Computed values

transition-state theory on rev-vdW-DF2//r2SCAN+rVV10 gives the etch step (*CH2)Si(CH3)3 + HF(g) → *CH3 + SiF(CH3)3(g) (HF breaking the last Si-C back bond) on α-cristobalite SiO2(101) with 4.9 single silanols per nm² (1.63 nm² cell) (remark: r2SCAN+rVV10 missed its lab check on barriers) a log10 of the forward rate per vacant site (s⁻¹) from the gas at a reactant partial pressure of 1 Torr and 25 °C of -10.0, a log10 of the forward rate per vacant site (s⁻¹) from the gas at a reactant partial pressure of 1 Torr and 250 °C of -4.9, a log10 of the forward rate per vacant site (s⁻¹) from the gas at a reactant partial pressure of 1 Torr and 600 °C of -2.1, a decadic logarithm of the barrier-crossing rate constant in s⁻¹ from the adsorbed state at 25 °C of -9.2, a decadic logarithm of the barrier-crossing rate constant in s⁻¹ from the adsorbed state at 250 °C of 0.1 and a decadic logarithm of the barrier-crossing rate constant in s⁻¹ from the adsorbed state at 600 °C of 5.1.